DFT results

According to DFT-r2SCAN, interstitial H near the interface of amorphous Al2O3 on amorphous SiO2 (4.7 Å into the amorphous SiO2 from interface 1, bonded to 1 O at charge +1, bonded to 1 Si at charge -1) (remark: one site in one model; shallow levels aren't counted; includes a wider rearrangement of the stack) has an energetically favored charge state with the Fermi level at the top of the valence band of amorphous Al2O3 of 1 e and an equilibrium defect charge in the n-type limit, EF = EC of amorphous Al2O3 of -1 e.